Calculated properties

the aqueous oxidation of the Si-Si bond of SiH(OSiH3)(SiH3)-SiH3 (a cluster model of silicon's native oxide) by H2SO5, 3 further explicit waters, etchant at 1 mol/L, its parts already together, multistep oxidation | PBE0-D3(BJ)/SMD//B3LYP-D4 (remark: this method missed its lab check; the change with temperature is unreliable) | log10 of the Eyring rate per bond in s⁻¹ (80 °C, 1 mol/L of preassociated etchant) -4.0 | log10 of the Eyring rate per bond in s⁻¹ (130 °C, 1 mol/L of preassociated etchant) -3.0